First-principles data

Ti5Nb3 (space group Pmm2) by DFT (r2SCAN) → magnetic moment per atom 0.00 μB/atom
YMnS3 (space group Pnma) by DFT (r2SCAN) → magnetic moment per atom 0.00 μB/atom
LiV$_2$(PO$_4$)(P$_2$O$_7$) (space group C2) by r2SCAN+U → magnetic moment per atom 0.24 μB/atom
Na2InPuTe4 (space group P2/m) by r2SCAN+rVV10 → magnetic moment per atom 0.00 μB/atom